Simulation summary

[DFT (r2SCAN)] Al2PAs (P3m1), biaxially strained by +1% in the (0001) plane: energy relative to the unstrained structure = 2.506 meV/atom, mean in-plane stress σ∥ (positive = tensile) = 1.819 GPa
[WC] niobium monoarsenide (I41md), biaxially strained by -2% in the (001) plane: energy relative to the unstrained structure = 13.94 meV/atom, mean in-plane stress σ∥ (positive = tensile) = -6.382 GPa
[PBE+D3(BJ)] Mo3TaS8 (Imm2), uniaxial strain ε = -0.5% along [001]: energy relative to the unstrained structure = 0.325 meV/atom, σ_uniaxial (tensile > 0) = -1.042 GPa
[MACE-MPA-0 (machine-learned potential)] IrWO5 (Amm2), +1.6% biaxial strain in the (001) plane: energy relative to the unstrained structure = 9.395 meV/atom, mean in-plane stress σ∥ (positive = tensile) = 6.629 GPa
[DFT (r2SCAN)] novgorodovaite (CaCH2O3Cl), biaxially strained by -2% in the (001) plane: energy relative to the unstrained structure = 5.225 meV/atom, mean in-plane stress σ∥ (positive = tensile) = -3.288 GPa
[DFT (r2SCAN)] cubic barium metastannate, biaxially strained by +2.4% in the (110) plane: energy relative to the unstrained structure = 15.27 meV/atom, mean in-plane stress σ∥ (positive = tensile) = 7.160 GPa
[GFN1-xTB (tight binding)] Si2GeSn (P3m1), uniaxial strain ε = +0.75% along [11-20]: energy relative to the unstrained structure = 0.362 meV/atom, σ_uniaxial (tensile > 0) = 0.605 GPa
[DFT-PBEsol] SrC2N2Se2 (C2/c), uniaxial strain ε = -1.2% along [001]: energy relative to the unstrained structure = 0.395 meV/atom, σ_uniaxial (tensile > 0) = -0.465 GPa
[GFN1-xTB (tight binding)] AlInP2 (P3m1), uniaxial strain ε = +2% along [1-100]: energy relative to the unstrained structure = 2.307 meV/atom, σ_uniaxial (tensile > 0) = 1.565 GPa
[PET-OMat-S (machine-learned potential)] GeSi3O8 (P3), +2% biaxial strain in (10-10), no Poisson relaxation: energy relative to the unstrained structure = 6.898 meV/atom, mean in-plane stress σ∥ (positive = tensile) = 3.299 GPa
[MACE-MPA-0 (machine-learned potential)] Ba2RuVO6 (P4/mmm), +2% uniaxial strain along [110]: energy relative to the unstrained structure = 2.941 meV/atom, σ_uniaxial (tensile > 0) = 3.529 GPa
[MACE-MPA-0 (machine-learned potential)] InKP2S7 (C2), biaxially strained by +3% in the (010) plane: energy relative to the unstrained structure = 5.291 meV/atom, mean in-plane stress σ∥ (positive = tensile) = 1.015 GPa
[DFT-PBEsol] Ge4Si (Imma), biaxially strained by -0.75% in the (010) plane: energy relative to the unstrained structure = 1.351 meV/atom, mean in-plane stress σ∥ (positive = tensile) = -1.288 GPa
[DFT-PBE] Ge3Si5 (P3m1), biaxially strained by -2% in the (0001) plane: energy relative to the unstrained structure = 11.19 meV/atom, mean in-plane stress σ∥ (positive = tensile) = -4.263 GPa
[DFT-PBEsol] GeSi2O6 (C222), biaxially strained by -0.8% in the (001) plane: energy relative to the unstrained structure = 0.739 meV/atom, mean in-plane stress σ∥ (positive = tensile) = -0.926 GPa
[PET-OMat-S (machine-learned potential)] SnTiBa2O6 (P4/mmm), biaxially strained by +0.75% in the (001) plane: energy relative to the unstrained structure = 1.362 meV/atom, mean in-plane stress σ∥ (positive = tensile) = 2.067 GPa
[SevenNet-0 (machine-learned potential)] β-silver bismuth diselenide, biaxially strained by +1.2% in the (11-20) plane: energy relative to the unstrained structure = 1.499 meV/atom, mean in-plane stress σ∥ (positive = tensile) = 0.782 GPa
[PET-OMat-S (machine-learned potential)] chromium(III) vanadate (P-421m), +2.4% biaxial strain in (100), no Poisson relaxation: energy relative to the unstrained structure = 16.26 meV/atom, mean in-plane stress σ∥ (positive = tensile) = 10.05 GPa
[Stillinger-Weber (force field)] Mo2SeS3, sheet, +0.8% biaxial strain in its plane: energy relative to the unstrained structure = 1.474 meV/atom, mean in-plane 2D stress (positive = tensile) = 0.996 N/m
[PET-OMAD-S+D3(BJ) (machine-learned potential)] Bi2Sb2Se3Te3 (Pm), under +1.5% shear between [100] and [010]: energy relative to the unstrained structure = 0.557 meV/atom, shear stress τ = 0.397 GPa
[DFT-PBE] SnGeSi6 (R3m), biaxially strained by +1.2% in the (0001) plane: energy relative to the unstrained structure = 3.447 meV/atom, mean in-plane stress σ∥ (positive = tensile) = 2.043 GPa
[DFT-PBEsol] O2-LiCoO2 (P63mc), -2.25% biaxial strain in the (0001) plane, other dimensions held: energy relative to the unstrained structure = 13.03 meV/atom, mean in-plane stress σ∥ (positive = tensile) = -11.48 GPa
[MACE-MPA-0 (machine-learned potential)] GaAlAsSb (R3m), +1.6% biaxial strain in the (0001) plane, other dimensions held: energy relative to the unstrained structure = 5.601 meV/atom, mean in-plane stress σ∥ (positive = tensile) = 2.042 GPa
[CHGNet 0.3.0 (machine-learned potential)] PtCrO2 (C2/m), biaxially strained by +1% in the (010) plane (remark: doubtful): energy relative to the unstrained structure = 1.473 meV/atom, mean in-plane stress σ∥ (positive = tensile) = 1.936 GPa